DFT-r2SCAN predicts that GeLa6Zn23 (space group Fm-3m) has an average volume per atom of 19.0 Å³/atom.